r2SCAN predicts that the (110) surface of CaCu3Co4O12 (Im-3) has a surface formation energy of 1.21 J/m².
r2SCAN gives the (100) surface of RuFe3Zr4Ge4 (P-42m) a surface formation energy of 1.74 J/m².
r2SCAN predicts that the (103) surface of Al2SrC2 (I4/mmm) has a surface formation energy of 1.17 J/m².
r2SCAN gives the (010) surface of Ga3Pt9Er2 (C2/c) a surface formation energy of 1.54 J/m².
r2SCAN gives the (010) surface of B33 nitinol (no spin) a surface formation energy of 1.87 J/m².
r2SCAN gives the (010) surface of Ta29AsN50 (Amm2) a surface formation energy of 1.41 J/m².
r2SCAN+rVV10 gives the (010) surface of copper gallium telluride (Pna21) a surface formation energy of 0.46 J/m².
r2SCAN gives the (01-15) surface of W3TaHf2 (R-3m) a surface formation energy of 2.95 J/m².